With a learned potential, Reuss's bound at 300 K, on a structure that the potential relaxed and DFT didn't, we obtain for Al₂O₇Si₂ in C2/c a Reuss bulk modulus at room temperature from a machine-learning interatomic potential of 138.7 GPa.